Calculated properties

Sr3AlO4H (I4/mcm), neutral vacant O site, 36-atom supercell | HSE06 | calculated maximum gap around the Fermi energy: 3.124 eV | calculated energy separation between the highest filled and lowest empty states: 3.124 eV
TiMnRhCo (F-43m) | PBEsol | unit cell dimension a: 5.936 angstrom | volumetric mass density: 8.404 g/cm3 | mean NN distance: 2.570 angstrom | shortest interatomic distance d_min: 2.570 angstrom
ordered ZnAl0.25In0.75NO (P1) | PBEsol | mh* (harmonic average over directions): 0.403 m_e | 50th-percentile optical transition energy: 5.310 eV | ΔE_mix vs. Pca21 ZnAlNO and Pca21 ZnInNO: 13.45 meV per atom
Hf2Zr3C2N3 (I4/mmm) | r2SCAN | density of states N(E) averaged over approximately EF ± 0.2 eV: 0.238 states/eV per atom
Li3As (P6_3/mmc) | HSE06 | calculated energy gap: 1.2 eV
Ca6Pt5Au(001) surface (Immm), film 22.0 angstroms in thickness | HISS (remark: doubtful: it includes the strain energy of another functional's geometry) | specific surface energy: 0.8 J m-2
Y3RuO7 (C222_1) | PBEsol+DMFT (remark: not the ground state) | largest persistent d-electron local moment in the paramagnet: 2.408 μ_B | instantaneous d-shell moment (maximum over sites): 2.715 μ_B
Sr2Zn3O5, (010) film, about 8 Å thick (on the ordered crystal's own axes) | vdW-DF-cx | calculated energy gap: 1.7 eV